Calculated properties

cobalt zinc oxide (CoZn3O4) [Pm, No. 6] was studied in DFT-PBEsol, where its magnetic moment equals 0.00 μ_B/atom.
tantalum niobium nitride (TaNbN2) [P-6, No. 174] was studied in PET-OMAD-S (machine-learned potential), where its mean atomic volume equals 11.3 A^3/atom.